Computed values

formula  symmetry  case  theory  remark  lowest q = 0 optical phonon frequency ν_opt (minus sign if imaginary) [cm^-1]
cubic YSn₃  Fm3̄m  -  PW91  -  70.59
SnGe2O6  C2  -  TPSS  -  103.7
tetragonal Pb₃ZrSn₂O₉  P4/mmm  -  MACE-MPA-0 (machine-learned potential)  -  -121.0
MnP-type NiSi  Pnma  +1.2% uniaxial strain along [001]  CHGNet 0.3.0 (machine-learned potential)  doubtful: it relaxed to a cell whose proportions differ from the given one's by over 8%  88.06
wurtzite CdS  P63mc  -  AM05  -  46.81
half-Heusler magnesium silver antimonide  -  -1.2% biaxial strain parallel to (001)  DFT-PBEsol  -  136.9
orthorhombic Ga₄PAs₂Sb  Amm2  -  DFT-PBE  -  46.66
rhombohedral MgInAlO₄  R3m  -1% strain applied along the [11̄00] axis  SevenNet-0 (machine-learned potential)  -  110.8
monoclinic In₃Al₂As₄Sb  Cm  -  DFT-r2SCAN  -  48.97
tetragonal Ge₃Si  P4̄m2  -3% (100) biaxial strain, out-of-plane dimension fixed  DFT-PBEsol  -  65.03
orthorhombic InGa₂As₂Sb  Imm2  +2% biaxial strain parallel to (001)  PET-OMat-S (machine-learned potential)  -  51.89
tetragonal Cs₂GeSnBr₂Cl₄  I4/mmm  -  rev-vdW-DF2  -  -70.82